{"formula": "Ba5Hf4S13(001)", "sg": "I4/mmm", "case": "S termination above Ba", "xc": "r²SCAN+rVV10", "specific surface energy [J/m2]": 0.45}
{"formula": "SrHfPt", "sg": "P4/nmm", "case": "(001) surface, ending in Sr over Pt", "xc": "DFT-r2SCAN", "specific surface energy [J/m2]": 0.41}
{"formula": "Mg13Ir3(01-12)", "sg": "R-3c", "case": "half a layer of Mg termination above 2 Mg", "xc": "DFT-r2SCAN", "specific surface energy [J/m2]": 1.01}
{"formula": "gamma-lithium tetrathiophosphate(110)", "case": "Li termination above S, Li and S", "xc": "DFT-r2SCAN", "specific surface energy [J/m2]": 0.25}
{"formula": "magnesium metaniobate (MgNb2O6)", "sg": "P4_2/mnm", "case": "(001) face, half a layer of MgO2 termination above NbO2", "xc": "DFT-r2SCAN", "specific surface energy [J/m2]": 1.39}
{"formula": "scandium orthoarsenate (ScAsO4)", "sg": "Cmcm", "case": "(011) face, 4 O termination above As", "xc": "DFT-r2SCAN", "specific surface energy [J/m2]": 0.68}
{"formula": "Sc2Al(10-10)", "sg": "P6_3/mmc", "case": "ScAl termination above 2 Sc", "xc": "DFT-r2SCAN", "specific surface energy [J/m2]": 1.54}
{"formula": "VPS4", "sg": "C2/m", "case": "(11-1) surface, ending in S over S, P and V", "xc": "r²SCAN+rVV10", "specific surface energy [J/m2]": 0.36}
{"formula": "BaGa2As2", "sg": "P21/c", "case": "(10-1) surface, ending in Ga over BaGaAs2", "xc": "r²SCAN+rVV10", "specific surface energy [J/m2]": 0.64}
{"formula": "SiSeS(010)", "sg": "Ima2", "case": "Se termination above S", "xc": "r²SCAN+rVV10", "specific surface energy [J/m2]": 0.13}
{"formula": "YIrGe2(103)", "sg": "Immm", "case": "YGe2 termination above 2 Ge", "xc": "DFT-r2SCAN", "specific surface energy [J/m2]": 1.19}
{"formula": "Ba6Bi3O2(001)", "sg": "I4/mmm", "case": "Ba termination above Bi", "xc": "r²SCAN+rVV10", "specific surface energy [J/m2]": 0.32}
{"formula": "D022 vanadium trialuminide(101)", "case": "half a layer of Al termination above Al and V", "xc": "DFT-r2SCAN", "specific surface energy [J/m2]": 2.03}
{"formula": "Rb2C6O4Br2·2H2O(101)", "sg": "P2_1/c", "case": "Br termination above half a layer of H and O", "xc": "r²SCAN+rVV10", "specific surface energy [J/m2]": 0.25}
{"formula": "hexagonal perovskite Ba3Cr2WO9(10-12)", "case": "half a layer of Ba termination above BaO2", "xc": "r²SCAN+U", "specific surface energy [J/m2]": 1.30}
{"formula": "Pb2CdO2Cl2(001)", "sg": "C2/m", "case": "Cl termination above Pb", "xc": "r²SCAN+rVV10", "specific surface energy [J/m2]": 0.19}